DFT results

magnesium monoxide, copper on the magnesium site (Cu_Mg), charge -1, no free-carrier scattering, 1e20 defects/cm³; r2SCAN + T-matrix and Boltzmann transport (remark: this method missed its lab check on dopants that give free carriers; the defect's scattering is probably a little low); lattice thermal conductivity κ_L at 200 K 63.4 W/(m K); lattice thermal conductivity κ_L at 400 K 32.8 W/(m K); lattice thermal conductivity κ_L at 600 K 21.4 W/(m K)
amorphous Si3N4 with 4.3 NH2 and 4.3 NH per nm², carrying the product of N-H* + RuCp2 → N-Ru(C5H5)* + CpH, H2 adsorbed, 1.16 nm² cell; r2SCAN+rVV10 (remark: not checked against measurements; one patch of a glass that a learned potential made; the reference surface relaxed to a lower form; the slab has a lower form); molecular E_ads, negative for exothermic adsorption -0.10 eV
reaction Ir(C2H4)2(acac)(g) + 0.05072 (CH3)3CNH2(g) → Ir(s) + 19/23 Hacac(g) + 0.2246 CH3CCH(g) + 2 C2H4(g) + 0.05072 HCN(g) + 8/23 CO(g), Hacac: acetylacetone (enol), acac: acetylacetonate; ωB97M(2) with measured sublimation enthalpies (remark: the same calculation in ωB97M-V missed its lab check); 298 K reaction enthalpy 1.09 eV
(0001)-oriented wurtzite-phase ZnO, surface-hydroxylated to 5.6 bridging OH groups/nm², C atom (bonded to 2 O and C, and to O of the surface) of intact adsorbed acetic acid, coverage 0.92 per nm²; HSE06 ΔSCF on r2SCAN+rVV10 geometries (remark: the slab has an unscreened polarization field; the slab's own field lowers the top's lines by roughly 0.2 eV against the substrate's; at best metastable, as a reacted form is lower; a bond of the surface opens); C 1s XPS binding energy referred to the vacuum level of the surface before adsorption and calibrated to a single measured peak 292.13 eV
polar dissociation SnH2Br + e⁻ → Br⁻ + SnH2⁺ (weakly associated fragments) + e⁻ in the gas phase; CCSD(T)//ωB97X-D3(BJ) (remark: not checked against measurements); minimum energy thermochemically required for the reaction at 0 K 6.73 eV
GeSi3 [No. 115], hafnium on the silicon site (Hf_Si), an ordered alloy, on the 2g site with 2 Si + 2 Ge neighbours at a mean 2.38 Å, with the pure elements as reservoirs; rev-vdW-DF2 with HSE06 band edges (remark: not checked against measurements); midgap formation energy 2.34 eV; preferred defect charge q with the electron chemical potential at mid-gap 0.00 e
first intermediate in the aqueous cleavage of the In-O bond of In(OH)2(H2O)-OGa(OH)2(H2O) (a cluster model of an oxide of In, Ga, Zn or Sn, such as IGZO or ITO) by H2O2 (keeping its O-O bond), 3 further explicit waters, etchant at 1 mol/L, a path on which the metal first binds the new group; at this point: with the bond whole and a new group other than water on the metal; ωB97M-V/SMD//B3LYP-D4; WBI(In–O_leaving) 0.34; intrinsic atomic orbital partial charge on the central indium atom 1.57 e; leaving-oxygen IAO charge -0.86 e
reaction YCl3(NH3)(g) → YCl2(NH3)(g) + Cl(g); B2GP-PLYP-D3(BJ)//ωB97X-D3(BJ) (remark: not checked against measurements); D_0 5.71 eV